DFT results

r2SCAN+rVV10 run on free-standing monolayer h-BN with a Stone-Wales defect and one adsorbed Zr atom, at the highest point of the minimum-energy path through the sheet (remark: the atom heals the defect) finished: sheet deformation energy = 2.37 eV